1. MnInAl [P4₂/mmc, No. 131]: GGA-PBEsol (remark: not the ground state) density of states within about 0.2 eV of the Fermi level 0.508 states/eV per atom, spin polarisation near the Fermi level -7.18 %, shear modulus (Hill average) 58.62 GPa, Young's modulus (Hill average) 144.9 GPa, elastic constant C11 191.5 GPa, elastic constant C12 12.36 GPa
2. Zn₂InN [P6₃/mmc, No. 194]: HSE12s density of states within about 0.2 eV of the Fermi level 0.281 states/eV per atom
3. Si₃CGe₂ [I-4m2, No. 119], -3.6% strain along the [110] axis, no transverse cell relaxation: GFN1-xTB (tight binding) density of states within about 0.2 eV of the Fermi level 0.076 states/eV per atom, energy relative to the unstrained cell 12.53 meV/atom, uniaxial stress, positive in tension -6.048 GPa
4. Y₂AuCuGe₂ [P3m1, No. 156]: r²SCAN density of states within about 0.2 eV of the Fermi level 0.254 states/eV per atom
5. V₇Ir [I4/mmm, No. 139]: GGA-PBEsol density of states within about 0.2 eV of the Fermi level 0.864 states/eV per atom, shear modulus (Hill average) 81.34 GPa, Young's modulus (Hill average) 218.1 GPa, elastic constant C11 328.7 GPa, elastic constant C12 197.8 GPa, elastic constant C13 158.8 GPa
6. Y₂CoPtB [P4/mmm, No. 123], +1.5% (110) biaxial strain: r²SCAN density of states within about 0.2 eV of the Fermi level 0.622 states/eV per atom, energy relative to the unstrained cell 5.246 meV/atom, mean in-plane stress, positive in tension 3.048 GPa
7. Zr₈AlIn [P4/m, No. 83]: r2SCAN+SOC density of states within about 0.2 eV of the Fermi level 1.002 states/eV per atom
8. L12 CrNi3 [Pm-3m], +2% uniaxial strain along [001], other dimensions held: WC density of states within about 0.2 eV of the Fermi level 1.217 states/eV per atom, mean Fermi velocity 2.011 10⁵ m/s, spin polarisation near the Fermi level 77.21 %, largest spin moment on one atom 2.342 μB
9. SrCa₃Cu₂ [P4mm, No. 99]: PBEsol+SOC density of states within about 0.2 eV of the Fermi level 0.953 states/eV per atom
10. TiCrC₂ [R3m, No. 160]: MGGAC density of states within about 0.2 eV of the Fermi level 0.073 states/eV per atom
11. Sr2PtAl2Ga [P-6m2]: DFT-LDA density of states within about 0.2 eV of the Fermi level 0.686 states/eV per atom
12. ZrNi₄Ga [F-43m, No. 216]: HSE density of states within about 0.2 eV of the Fermi level 0.530 states/eV per atom
13. B19 VPt [Pmma], +3% uniaxial strain along [001]: LAK density of states within about 0.2 eV of the Fermi level 1.039 states/eV per atom, mean Fermi velocity 3.111 10⁵ m/s, energy relative to the unstrained cell 11.94 meV/atom, uniaxial stress, positive in tension 8.802 GPa
14. Si₃C [R3m, No. 160], under 10 GPa: GFN1-xTB (tight binding) density of states within about 0.2 eV of the Fermi level 0.168 states/eV per atom, mean Fermi velocity 4.156 10⁵ m/s
15. Mg₂NiZn₃ [R-3m, No. 166]: TM density of states within about 0.2 eV of the Fermi level 0.313 states/eV per atom
16. Ag₈In [I4/mmm, No. 139]: mBEEF density of states within about 0.2 eV of the Fermi level 0.273 states/eV per atom